First-principles data

MnSn [P213], on the lattice of MnGe by DFT-PBEsol (remark: without LO-TO splitting) → highest Γ-point phonon frequency 371 cm-1
Ba1 Br1 Cl1 H1 [Pm], +1% biaxial strain parallel to (001), zero out-of-plane strain by DFT-r2SCAN (remark: without LO-TO splitting) → highest Γ-point phonon frequency 4373 cm-1
In1 S4 Sb1 [P2/m] by r²SCAN+D3(BJ) (remark: without LO-TO splitting) → highest Γ-point phonon frequency 343 cm-1
Ru1 Sc1 Zn2 [I4/mmm] by DFT-PBEsol (remark: without LO-TO splitting) → highest Γ-point phonon frequency 282 cm-1
IrPtCu6 [P4/mmm] by DFT-PBEsol (remark: without LO-TO splitting) → highest Γ-point phonon frequency 246 cm-1
Ir5 Ta1 [Cmmm] by DFT-PBEsol (remark: without LO-TO splitting) → highest Γ-point phonon frequency 209 cm-1
Pd3Zn [Pm-3m] by DFT-HSE06 (remark: without LO-TO splitting) → highest Γ-point phonon frequency 218 cm-1
Mg1 Se2 Te3 Zn4 [R3m], +1% uniaxial strain parallel to [1-100] by DFT-PBEsol (remark: without LO-TO splitting) → highest Γ-point phonon frequency 300 cm-1